{"formula": "Ba₂As", "case": "(100) film, about 10 Å thick", "xc": "DFT (PBEsol)", "lattice constant a [Å]": 4.904, "lattice constant b [Å]": 17.80, "mean distance to the nearest neighbour [Å]": 3.259, "height between the outermost atoms [Å]": 9.167}
{"formula": "Rb₂NbF₂Br₄", "sg": "No. 12", "case": "(110) surface plane, 11.9 Å film", "xc": "DFT (r2SCAN)", "surface energy [J/m2]": 0.07}
{"formula": "rhombohedral KNbO₃", "sg": "No. 160", "case": "hydrogen at the oxygen position, 1 in 21", "xc": "hybrid DFT (HSE06)", "remark": "doubtful: it includes the strain energy of another functional's geometry", "substitution energy [eV]": 4.26}
{"formula": "LiCu₃MnSe₄", "sg": "No. 215", "case": "bismuth at the manganese position, 1 in 4", "xc": "PBEsol+DMFT", "largest lasting moment of a d shell in the paramagnet [μB]": 3.637, "largest instantaneous moment of a d shell [μB]": 3.816}
{"formula": "NbTi2SnS8", "sg": "C2", "xc": "rVV10", "density of states within about 0.4 eV of the Fermi level [states/eV per atom]": 0.302}
{"formula": "Nb3CN2", "sg": "Immm", "case": "(001) surface, 14.1 Å film", "xc": "PET-OMat-S (machine-learned potential)", "surface energy [J/m2]": 1.62}
{"formula": "Pb₄GeTe₅", "sg": "No. 166", "case": "(112̄0) surface plane, 8.9 Å film", "xc": "optB88-vdW", "electron affinity [eV]": 3.94}
{"formula": "Nb2C", "sg": "P-3m1", "xc": "optB86b-vdW", "density of states within about 0.4 eV of the Fermi level [states/eV per atom]": 0.508}
{"formula": "CuInS2", "case": "(010) film, about 8 Å thick (on the ordered crystal's own axes), with Se for the outermost S", "xc": "HISS", "electron affinity [eV]": 4.00}
{"formula": "HfPd₂In", "sg": "No. 123", "case": "neutral hafnium-on-palladium antisite defect, 32-atom cell, from the pure elements", "xc": "DFT (PBEsol)", "defect formation energy [eV]": 1.41}
{"formula": "ScTl₅S₄", "sg": "No. 12", "case": "sheet, 2 layers", "xc": "rVV10", "calculated smallest direct gap [eV]": 1.374}
{"formula": "Ba2Sr6Au", "sg": "Fm-3m", "case": "neutral Sr vacancy, 36-atom cell, from the pure elements", "xc": "MACE-MPA-0 (machine-learned potential)", "defect formation energy [eV]": 1.11}